DFT results

## Tl2S3 in No. 15
HSE06 hybrid DFT results
calculated Eg: 1.36 eV

## ordered Ba0.5Ca0.5Te2 in No. 125
HSE06 hybrid DFT results
calculated Eg: 0.85 eV